In the lab, O3PbS (phase not stated) shows a formation enthalpy of -669.9 kJ/mol (298 K). scotlandite (O$_3$PbS) was studied in DFT (LDA), where its ΔH$_f$ equals -1.7 eV/atom.

Rb2CsScF6 in I4/m (+2.4% biaxial strain in the (110) plane) was studied in DFT (LDA) (remark: doubtful), where its hole effective mass (harmonic mean over directions) equals 2.551 mₑ.

Cs2CuNbSe4 in Fddd (at 0.5 GPa) was studied in HSEsol, where its calculated band gap equals 2.5 eV.

Within PBE+D3, BiSbTe$_2$ in P3m1, no. 156 is found to have an atomic volume of 34 Å³/atom.

Ga3B2N5 in I-4m2 (+4.5% shear strain between [001] and [110]) was studied in DFT-PBEsol, where its calculated minimum direct energy gap equals 2.867 eV.

Within DFT-PBEsol, MoPt in P-6m2 (-2% biaxial strain in the (0001) plane) (remark: doubtful) is found to have a strain energy of 22.19 meV atom⁻¹.

Na$_2$Se$_3$ in Cmc2$_1$, no. 36 was studied in PBE+D3, where its calculated minimum direct energy gap equals 0.731 eV.

Within revPBE+SOC, hexagonal close-packed La (biaxial ε$_∥$ = +2%, (0001) plane) (remark: doubtful) is found to have a N(E) within ~0.2 eV of E$_F$ of 1.732 states/eV per atom.